Computed values

monoclinic LiVO$_3$ in C2/c by r2SCAN => hole mass 7° off the bc-plane normal 3.4 m0, m*$_h$,b 6.3 m0, m$_h$* (7° from c) 22 m0
AgNb3O8 in P21/c by r2SCAN => m$_h$* along a 3.9 m0, m*$_h$,b 5.7 m0
trigonal Sc$_3$SeBr$_7$ in P3m1 by r2SCAN+rVV10 => in-plane (ab) hole effective mass 4.6 m0, c-axis hole effective mass 0.71 m0
Tl2SbCl5 in C2 by r2SCAN+rVV10 => m*$_h$,b 0.80 m0, c-axis hole effective mass 1.3 m0, hole effective mass along a* 27 m0
H2O in C2221 by r2SCAN+rVV10 => c-axis hole effective mass 2.5 m0, m*$_h$,b 5.9 m0, m$_h$* along a 10 m0
tetragonal Ti$_2$Ni$_2$GaBi in I$\bar{4}$2d by r2SCAN => in-plane (ab) hole effective mass 1.4 m0, c-axis hole effective mass 1.3 m0
orthorhombic NaSn(HPO$_4$)F in Pnma by r2SCAN+rVV10 => m*$_h$,b 0.54 m0, m$_h$* along a 1.6 m0, c-axis hole effective mass 50 m0
Cu2O(SeO4) in C2/c by r2SCAN => hole eff. mass (10° from a) 2.9 m0, m*$_h$,b 3.0 m0, m$_h$ at 10° to the (001) plane normal 4.7 m0